Calculated properties

Ni2FeOsO6 (space group R3) was studied in r²SCAN+U, where its total magnetic moment per atom equals 0.20 Bohr magnetons per atom.